We ran M06-SX on Ra2MgCaSe4 (space group P2/m) and found that its calculated bandgap energy is 2.72 eV.
We ran SCAN on In2AlP2As (space group P3m1) (-3% biaxial strain in the (0001) plane) and found that its calculated bandgap energy is 1.39 eV.
When TiAg2Rb2Se4 (space group No. 21) is calculated with AM05, the calculated bandgap energy is 1.46 eV.
When ordered Ba0.5Sr0.5HN (space group No. 38) is calculated with TASK, the calculated bandgap energy is 2.68 eV.
We ran MS-B86bl on hexagonal Pd2Ge (space group No. 189) ((0001) biaxial strain, ε∥ = -3%, ε⊥ = 0) and found that its calculated bandgap energy is 0.00 eV.
When BeMg4Se5 (space group I-4) (on the lattice of BeCd4Se5) is calculated with HSE06, the calculated bandgap energy is 3.40 eV.
When TiNH (space group No. 216) (at the lattice parameters of ZrNH) is calculated with revPBE0, the calculated bandgap energy is 2.01 eV.
We ran HSE06 on Al6PtCuRu4 (space group No. 12) and found that its calculated bandgap energy is 0.00 eV.
When BaSrGa4O8 (space group P-31m) is calculated with PBEsol+D3, the calculated bandgap energy is 2.73 eV.
We ran HSE06 on BeLiSb (space group No. 216) and found that its calculated bandgap energy is 1.30 eV.
We ran GAM on Pb3SnSe4 (space group C2/m) (on the lattice of Pb3SnS4) and found that its calculated bandgap energy is 0.20 eV.
When Al6As5Sb (space group No. 156) (at the lattice parameters of Ga6As5Sb) is calculated with HSE06, the calculated bandgap energy is 1.36 eV.